## SrAu<sub>2</sub>O<sub>4</sub>(110) deposited on GaAs(110)
r2SCAN+rVV10 with HSE06 band edges results
valence band offset of the film with respect to the substrate: -1.54 eV
conduction band offset of the film with respect to the substrate: 0.278 eV